DFT results

## intermetallic MnCo2 (0001) surface (space group P-3m1), film 11.8 angstroms in thickness
WC results
remark: doubtful: it includes the strain energy of another functional's geometry
surface energy: 2.5 J/m2

## TiPt2TeSSe4, sheet
rSCAN results
ionization energy: 5.0 eV

## tungsten diphosphide (1 0 0) surface (space group C2/m), film 7.4 angstroms in thickness
GGA-PBEsol results
density of states within about 0.2 eV of the Fermi level: 0.509 states/eV per atom

## Cu2InGaO4 (space group P-3m1)
GGA-PBE results
remark: doubtful
mean electronic relative permittivity: 5.638

## zirconium tin oxide (ZrSnO4) (space group Cmmm)
LDA results
static dielectric constant: 18

## intermetallic CoAg3 (space group Pm-3m)
WC results
net magnetic moment: 0.4 μB/atom

## Sc3BIn (space group R-3m), carbon replacing boron, site fraction 1/7
r²SCAN results
lattice constant a: 6.592 Å
lattice constant c: 8.067 Å
mean distance from the doped site to its 6 nearest neighbours: 2.284 Å
change in volume per atom: -1.323 %

## barium cadmium arsenide (Ba3Cd2As4) (space group C2/m), (0 1 0) face, film 4.7 angstroms in thickness
RPBE results
remark: doubtful: it includes the strain energy of another functional's geometry
surface energy: 0.6 J/m2

## ordered Hg0.5Zn0.5Se0.5Te0.5 (space group P2), neutral vacancy on the selenium sublattice (3-fold site), supercell of 24 atoms
LDA results
calculated widest gap near the Fermi level: 0.379 eV
calculated gap between filled and empty levels: 0.379 eV

## S phase (MgCuAl2), (0 0 1) face, film 14.1 angstroms in thickness
GGA-PBEsol results
mean distance to the nearest neighbour: 2.531 Å
distance between the film's outermost nuclei: 13.34 Å
shortest distance between two atoms: 2.474 Å

## In4Al2B2Sb7As (space group Amm2)
GGA-PBEsol results
formation energy: 0.1 eV/atom

## WPtPd (space group Imm2), (100) surface, 4.1 Å film
r²SCAN results
work function: 4.9 eV